Calculated properties

DFT-LDA gives anatase TiO2:Pb (1 Pb replacing Ti, 1 O vacancy, 12-formula-unit cell) (most favorable arrangement found, P1 symmetry, no external stress, a ≤ b in the ideal anatase frame) (remark: not checked against measurements; the anatase cell is partly reconstructed) a lattice constant a of 3.445 Å, a lattice constant b of 3.693 Å, a lattice constant c of 10.759 Å, a volume per formula unit of 34.18 Å³ and a largest deviation of a cell angle from 90° of 2.8 degrees. harmonic transition-state theory on r2SCAN+rVV10//rev-vdW-DF2 predicts that the reaction MoBr4* + Si* → MoBr3* + SiBr* on the Mo(110) surface (remark: the same calculation in rev-vdW-DF2 missed its lab check on barriers; the barrier may be far too high, as the path may not begin at the reactant's lowest pose; only an estimate, as no saddle converged; a reactant or product has no intact minimum) has a log10 of the forward rate constant in s⁻¹ (200 °C, per site at unit coverages) of -5.9, a log10 of the forward rate constant in s⁻¹ (300 °C, per site at unit coverages) of -2.6 and a log10 of the forward rate constant in s⁻¹ (400 °C, per site at unit coverages) of -0.3. DFT (PBEsol) predicts that polar orthorhombic HfO2 (space group 29) with cation-site La at 6.25% and compensating O vacancies on 1.56% of the O sublattice (stress-free, one Hf30La2O63 SQS, monodomain, 1 = long axis, 3 = polarization direction with fluorite as the nonpolar reference) (remark: not checked against measurements) has an elastic constant C44 of 86 GPa, an elastic constant C55 of 79 GPa and an elastic constant C66 of 113 GPa. DFT (r2SCAN) gives interstitial O in amorphous Ga2O3 (at a site where it rests at charge 0 as a peroxide ion, with O bonded to Ga at 1.93 Å, Ga at 1.96 Å, and O bonded to Ga at 2.03 Å, Ga at 2.12 Å) (remark: a learned potential made the glass; not checked against measurements, and a related check on crystals missed; the RPA puts such levels lower in energy; one site in one model) a transition level below conduction band (0/-2) of 1.57 eV. ωB97M-V//ωB97X-D3(BJ) predicts that loss of O⁺ from gas-phase MoO2(OH)2⁺ leaving neutral MoO(OH)2 (remark: not checked against measurements; a ground state's spin is unsure) has a dissociation energy at 0 K of 9.24 eV. r2SCAN+rVV10 predicts that BaTiO3 in its perovskite form ((001) epilayer with -3% biaxial strain, sp. gr. P4mm) (remark: not checked against measurements) has an effective coordination number of Ti of 5, a largest displacement of Ti from its ideal site of 0.23 Å and a largest displacement of O from its ideal site of 0.05 Å. DFT (r2SCAN) predicts that the complex formed by Si substituting for Hf and an interstitial H atom (Si_Hf–H_i) in hafnium(IV) oxide (Pca2_1, orthorhombic) (charge -1, C1 symmetry, local vibrational mode: the 5th highest of 6, mainly a stretch of O-Si) (remark: its lab check passed, but had no case like this) has an isotope shift of the harmonic wavenumber (³⁰Si in place of ²⁸Si at the defect's Si) of -7.1 cm-1 and an isotope shift of the harmonic wavenumber (¹⁸O in place of ¹⁶O at an O 1.66 Å from the defect's Si) of -29.5 cm-1. r2SCAN-D4/SMD//B3LYP-D4 with 12 explicit outer waters predicts that the aqueous half-reaction [Cu(C2F3O2)(H2O)5]⁺ + e⁻ ⇌ [Cu(C2F3O2)(H2O)3] + 2 H2O (ligand, in any protonation state: trifluoroacetate) (remark: the method's mean absolute error on like measurements is 0.30 V) has a standard reduction potential vs SHE of -0.09 V. harmonic transition-state theory on r2SCAN+rVV10//rev-vdW-DF2 gives the reaction Si2Cl6* → 2 SiCl3* on Si-terminated CoSi2(111) (remark: the same calculation in rev-vdW-DF2 missed its lab check on barriers; only an estimate, as no saddle converged) a log10 of the forward rate constant in s⁻¹ (200 °C) of -5.9, a log10 of the forward rate constant in s⁻¹ (300 °C) of -2.6, a log10 of the forward rate constant in s⁻¹ (400 °C) of -0.3, a log10 of the backward rate constant in s⁻¹ (300 °C, per site at unit coverages) of -19.2 and a log10 of the reaction probability per collision from the gas (300 °C) of -15.6. CCSD(T)//ωB97X-D3(BJ) predicts that gaseous NiBr (name: nickel monobromide) (remark: not checked against measurements) has a vertical ionization energy of 9.09 eV and a vertical electron affinity of 1.35 eV. scalar-relativistic Hartree-Fock gives an isolated pair of neutral Li and Be atoms (lowest electronic state found, spin-unrestricted) (remark: unlike r2SCAN's) a net number of unpaired spins (1.3 Å apart) of 3 and a net number of unpaired spins (1.4 Å apart) of 3. DFT (r2SCAN) gives an extra Na atom in low-density amorphous SiO2 (charge q = +1, average of all cells) (remark: not checked against measurements; the glass is a bond-switching model) a barrier to migrate 10 Å from its lowest site of 0.44 eV. CCSD(T)//PBE0-D3(BJ) gives the gas-phase reaction HfEt(NMe2)3 → Hf(NMe2)3 + Et (remark: not checked against measurements) a bond dissociation enthalpy at 298 K of 308.7 kJ/mol. hybrid DFT (HSE06) gives an interstitial Pt atom (Pt_i) in beta-trisilicon tetranitride (P6_3/m, hexagonal) (lowest-energy structure taken separately for each charge) (remark: not checked against measurements) a transition level above valence band (0/-2) of 4.14 eV, a pressure coefficient of the transition level's height above the valence band (0/-2) of 2 meV/GPa and a pressure coefficient of the transition level's depth below the conduction band (0/-2) of 12 meV/GPa. r2SCAN+rVV10 predicts that monoclinic (P21/c) Hf0.5Zr0.5O2 with Ba on 3.12% of the cation sites and compensating vacancies on 1.56% of the O sites (clamped to the polar phase's (001) plane at 0% biaxial strain, in its own lowest orientation, one quasi-random Zr16Hf15BaO63 cell) (remark: not checked against measurements) has a mean static permittivity (at fixed strain) of 18.9, a static permittivity normal to the film (at fixed strain, with its long axis along the film's normal and its twofold axis in the film's plane) of 16.1, a mean optical permittivity of 4.75, a lowest principal static permittivity (at fixed strain) of 15.6, a middle principal static permittivity (at fixed strain) of 20.5 and a highest principal static permittivity (at fixed strain) of 20.6. PBE0-D3(BJ) on r2SCAN+rVV10 geometries predicts that the reaction Si-O + NH3 → Si-NH2 + H-O of one molecule with one Si-O bond in methyl-terminated OSG (SiCOH) with Me/Si ≈ 0.33 (Si30C10O55H30 cell) (lowest located in a site search for this bond type) (remark: barely checked against measurements; the glass is a bond-switching model; probably about 0.2 eV too low, to judge by coupled cluster on molecules) has a transition-state energy (relative to the free gas and the empty glass) of 0.56 eV. r2SCAN + T-matrix and Boltzmann transport gives an interstitial H atom (H_i) in baddeleyite (zirconium(IV) oxide) (defect charge +1, conc. 1E20 cm-3, temp. 300 K, relaxation-time approx., w/o free-carrier scattering) (remark: this method missed its lab check on dopants that give free carriers; the defect's scattering is probably a little low; the host's anharmonic force constants fit less well than usual) a phonon frequency (below which 50% of the heat is carried) of 2.8 THz and a phonon mean free path (below which 50% of the heat is carried) of 27 nm. r2SCAN+rVV10 gives Ca-doped tetragonal (P42/nmc) ZrO2 with Ca on 3.12% of cation sites and compensating vacancies on 1.56% of O sites (on a (001) polar-phase template at +1% epitaxial strain, in its own energetically favored orientation, one Zr31CaO63 quasirandom configuration) a mean Bader charge of Ca of 1.59 e, a mean Bader charge of Zr of 2.69 e and a mean Bader charge of O of -1.35 e. DD-r2SCAN predicts that the complex formed by substitutional C and an interstitial Cu atom (C_Si–Cu_i) in elemental silicon-I (net magnetization 0 μB (q = +1), 1 μB (q = 0)) (remark: one charge is never the lowest (negative U); the pair isn't bound at some charges) has a transition level above valence band (+1/0) of 0.92 eV and a transition level below conduction band (+1/0) of 0.23 eV. HSE06//r2SCAN+rVV10 gives an isolated Co atom adsorbed on the basal plane of single-layer 1T-SnS2 (remark: the same calculation in r2SCAN+rVV10 missed its lab check on barriers; may depend on the cell and k-mesh) a hopping diffusion barrier in the easiest direction of 0.827 eV. r2SCAN+rVV10 predicts that the reaction Si(nPr)Cl3 → Si(nPr)Cl2* + Cl* (Si(nPr)Cl3 = trichloro(propyl)silane) on pristine Cu(111) (simulation cell cross-section 0.88 nm²) (remark: this method missed its lab check on barriers) has an activation barrier (from the adsorbed state) of 0.87 eV and a transition-state energy (relative to the separated reactants) of 0.11 eV. hybrid DFT (HSE06) predicts that an O vacancy near the interface of amorphous HfO2 on amorphous InGaZn4O7 (2.7 Å into the amorphous InGaZn4O7 from interface 1, at a site bonded to 1 Ga + 3 Zn) (remark: one site in one model; one charge is only metastable; the glass itself may hold the carrier; includes a wider rearrangement of the stack; not converged with the cell's size; a lower structure may be missing; this method missed its lab check; includes rebonding) has a mass-weighted displacement ΔQ between the charge states (+2/0) of 26.3 amu^½ Å. r2SCAN+rVV10 predicts that the reaction Na-O + H2O → Na-OH + H-O of one molecule with one Na-O bond in amorphous Na2Si2O5 (at one 2.2 Å bond picked for a low transition state and for a low product, with the attacked Na bonded to 3 O, and the leaving O to 1 Si and 2 Na at angles of 87° and 145° to the bond) (remark: a learned potential made the glass; other bonds change too) has a zero-point correction to the energy of the molecule beside the bond before it reacts (relative to the free gas and the empty glass) of 0.08 eV. transition-state theory on HSE06-D3(BJ)//r2SCAN+rVV10 gives the reaction N-H* + ZrCl4 → N-ZrCl3* + HCl (first ligand exchange) on α-cristobalite SiO2(101) with NH2 at an areal density of 4.9 × 10¹⁴ cm⁻² (slab area 1.63 nm² per cell) (remark: r2SCAN+rVV10 missed its lab check on barriers; the products lie above the transition state; the surface is metastable, as it has a lower form) a log10 of the rate constant of crossing the barrier in s⁻¹ (from the adsorbed state, 100 °C) of -1.5, a log10 of the rate constant of crossing the barrier in s⁻¹ (from the adsorbed state, 200 °C) of 1.4, a log10 of the rate constant of crossing the barrier in s⁻¹ (from the adsorbed state, 300 °C) of 3.2 and a log10 of the rate constant of crossing the barrier in s⁻¹ (from the adsorbed state, 400 °C) of 4.5.